TaZrW<sub>2</sub>C<sub>3</sub> (No. 160) by BLYP => N(E) within ~0.2 eV of E<sub>F</sub> 0.444 states/eV per atom
Co<sub>6</sub>BGa<sub>2</sub> (No. 189), spins alternating (0001) planes by PBEsol+SOC => N(E) within ~0.2 eV of E<sub>F</sub> 1.815 states/eV per atom, max. atomic spin moment m<sub>s</sub> 0.001 μB, total energy with respect to the ferromagnetically initialised solution 60.10 meV per Co atom
Hf<sub>2</sub>Ti<sub>2</sub>IrCu (No. 123), -3.6% biaxial strain in the (001) plane by WC => N(E) within ~0.2 eV of E<sub>F</sub> 0.567 states/eV per atom
Ni<sub>2</sub>CuAl<sub>3</sub> (No. 156) by HSE03 => N(E) within ~0.2 eV of E<sub>F</sub> 0.289 states/eV per atom
IrB<sub>2</sub> (No. 59), at 20 GPa by WC => N(E) within ~0.2 eV of E<sub>F</sub> 0.257 states/eV per atom
YVOSe<sub>2</sub> (No. 12), no spin by DFT-r2SCAN => N(E) within ~0.2 eV of E<sub>F</sub> 1.299 states/eV per atom
Ta<sub>5</sub>CuAl<sub>4</sub> (No. 123) by DFT-HSE06 => N(E) within ~0.2 eV of E<sub>F</sub> 0.373 states/eV per atom
α-Ta2C (P-3m1) by DFT-r2SCAN => N(E) within ~0.2 eV of E<sub>F</sub> 0.233 states/eV per atom
Hf<sub>3</sub>CoNi<sub>2</sub>Si<sub>3</sub> (No. 156) by rSCAN (remark: doubtful) => N(E) within ~0.2 eV of E<sub>F</sub> 0.534 states/eV per atom
Ti2Cu7 (Fmmm) by optB86b-vdW => N(E) within ~0.2 eV of E<sub>F</sub> 0.685 states/eV per atom
Pt<sub>4</sub>NiCuGa<sub>2</sub> (No. 123) by DFT (LDA) => N(E) within ~0.2 eV of E<sub>F</sub> 0.534 states/eV per atom
Cu<sub>2</sub>NiSn (No. 123), -4.5% uniaxial strain along [110] by r2SCAN+rVV10 => N(E) within ~0.2 eV of E<sub>F</sub> 0.387 states/eV per atom, mean magnitude of the group velocity on the Fermi surface 7.832 10⁵ m/s, energy relative to the unstrained structure 19.50 meV per atom, σ<sub>uniaxial</sub> (tensile > 0) -11.74 GPa
InB<sub>2</sub>N<sub>2</sub>Sb (No. 156) by DFT (LDA) => N(E) within ~0.2 eV of E<sub>F</sub> 0.158 states/eV per atom
Pd<sub>3</sub>Mn<sub>7</sub> (No. 12) by DFT-PBEsol (remark: doubtful) => N(E) within ~0.2 eV of E<sub>F</sub> 1.134 states/eV per atom, spin polarisation of the electronic states near the Fermi level 1.88 %, max. atomic spin moment m<sub>s</sub> 3.024 μB
Cu<sub>2</sub>Ni (No. 63) by DFT-PBEsol => N(E) within ~0.2 eV of E<sub>F</sub> 0.537 states/eV per atom, Hill shear modulus 73.22 GPa, VRH Young's modulus 194.6 GPa, Poisson's ratio ν<sub>H</sub> in the Hill approximation 0.329, longitudinal wave speed c<sub>L</sub> in a polycrystal 5.528 km/s, polycrystalline transverse sound velocity 2.790 km/s
Sc2Rh4CdAl (P4/mmm) by rev-vdW-DF2 => N(E) within ~0.2 eV of E<sub>F</sub> 0.335 states/eV per atom